First-principles data

Q: What does SCAN give for the neutral Cu self-interstitial in Al4 Cu1 Pt1 [R$\bar{3}$m, No. 166] (24-atom supercell, elemental reference states) (remark: doubtful: it includes the strain energy of another functional's geometry)?
A: The formation energy E$_{f}$ is -0.4 eV.

Task: estimate the PET-OMat-S (machine-learned potential) result for a neutral Ti vacancy defect (16-fold site) in Be3 Ti1 [C2/m, No. 12] (Be-rich limit, 36-atom supercell).
Answer: formation energy E$_{f}$ 2.0 eV

Q: What does GGA-PBE give for a neutral Pt vacancy in Pt [Fm-3m] (27-atom cell, from the pure elements)?
A: The formation energy E$_{f}$ is 0.7 eV.
Experimentally, Pt (Fm-3m) has a vacancy formation energy of 1.4 eV (quenched-in resistivity).

Task: estimate the r²SCAN result for the neutral O self-interstitial in O3-type sodium cobalt oxide (28-atom supercell, elemental reference states).
Answer: formation energy E$_{f}$ 2.2 eV